ωB97M-V//ωB97X-D3(BJ) run on gaseous W(PF3), name: (trifluorophosphine)tungsten (remark: the singlet is spin-contaminated, so the true gap may differ much; a ground state's spin is unsure) finished: singlet–quintet electronic energy gap, E(singlet) − E(quintet) = 0.23 eV
PBE0-D3(BJ)//ωB97X-D3(BJ) run on gaseous Ru(acac)⁻, quintet, anion of: (acetylacetonato)ruthenium (remark: the singlet is spin-contaminated, so the true gap may differ much) finished: singlet–quintet electronic energy gap, E(singlet) − E(quintet) = 0.35 eV